According to DFT-r2SCAN, trigonal YGdO3 [P3m1] has a magnetic moment of 0.00 μB/atom.

According to r2SCAN+rVV10, trigonal HgLu2S2F4 [P-3m1] has a magnetic moment of 0.00 μB/atom.

According to DFT-r2SCAN, orthorhombic CrMnCsI6 [Cmcm] has a magnetic moment of 0.89 μB/atom.

At the r2SCAN+rVV10 level, orthorhombic AuLiNaSb [Pmmn] shows a magnetic moment of 0.00 μB/atom.

At the r2SCAN+rVV10 level, K2CoO2 [Pnma] shows a magnetic moment of 0.00 μB/atom.

At the DFT-HSE06 level, Pb2HfZrO6 [Cm] shows a magnetic moment of 0.00 μB/atom.

At the DFT-r2SCAN level, rhombohedral AlMg3YYb3 [R-3m] shows a magnetic moment of 0.00 μB/atom.

At the r2SCAN+rVV10 level, RaAg2SnSe4 [I222] shows a magnetic moment of 0.00 μB/atom.

As measured, CuCr2S4 (spinel, Fd-3m) has a saturation moment per atom of 0.654 μB (4 K). At the DFT-PBE level, monoclinic copper thiochromite [C2/m] shows a magnetic moment of 0.00 μB/atom.

At the r2SCAN+rVV10 level, trigonal barium manganese arsenide [P-3m1] shows a magnetic moment of 0.00 μB/atom.

At the DFT-r2SCAN level, cubic Bi3Zr4 [I-43d] shows a magnetic moment of 0.00 μB/atom.

At the r2SCAN+U+rVV10 level, Ag3FeCl6 [P21/c] shows a magnetic moment of 0.00 μB/atom.

According to DFT-PBE, monoclinic cesium tetraiodocadmate [P2_1/m] has a magnetic moment of 0.00 μB/atom.

At the DFT-r2SCAN level, RbLi6Se3 [P-3m1] shows a magnetic moment of 0.00 μB/atom.

According to vdW-DF-cx, γ-copper(I) bromide has a magnetic moment of 0.00 μB/atom.

At the r2SCANh level, rhombohedral ThLa2N3Cl [R3m] shows a magnetic moment of 0.00 μB/atom.

According to DFT-r2SCAN, monoclinic Ti2ThN4 [Pm] has a magnetic moment of 0.00 μB/atom.

According to r2SCAN+U, monoclinic gadolinium tungstate [C2/c] (remark: the magnetic order is undecided) has a magnetic moment of 0.82 μB/atom.

At the r2SCAN+rVV10 level, trigonal TaInI6 [P-31c] shows a magnetic moment of 0.00 μB/atom.

According to DFT-r2SCAN, triclinic V4O11P2 [P-1] has a magnetic moment of 0.00 μB/atom.

At the DFT-HSE06 level, half-Heusler SnIrTa shows a magnetic moment of 0.00 μB/atom.

At the DFT-r2SCAN level, tetragonal thallium(III) phosphate [I-4] shows a magnetic moment of 0.00 μB/atom.

At the r2SCAN0 level, tetragonal Ruddlesden-Popper Hf2Sr3O7 [I4/mmm] shows a magnetic moment of 0.00 μB/atom.

According to r2SCAN+rVV10, rhombohedral C3Bi [R-3m] has a magnetic moment of 0.00 μB/atom.

According to r2SCAN+rVV10, tetragonal potassium tetrafluorogallate [I-42m] has a magnetic moment of 0.00 μB/atom.

According to DFT-r2SCAN, monoclinic CoFeAs4 [P2/m] has a magnetic moment of 0.00 μB/atom.

According to DFT-PBE, orthorhombic Ir2Ti [Pnma] has a magnetic moment of 0.00 μB/atom.

According to DFT-r2SCAN, orthorhombic RuRbO4 [Pnma] (remark: the magnetic order is undecided) has a magnetic moment of 0.00 μB/atom.

At the DFT-r2SCAN level, monoclinic LaSeS [P2_1/c] shows a magnetic moment of 0.00 μB/atom.

According to DFT-r2SCAN, orthorhombic Ag2BaSiO4 [I222] has a magnetic moment of 0.00 μB/atom.

At the DFT-r2SCAN level, rhombohedral CaTiB2O6 [R-3] shows a magnetic moment of 0.00 μB/atom.

According to DFT-r2SCAN, CsAl2F7 [P4/mmm] has a magnetic moment of 0.00 μB/atom.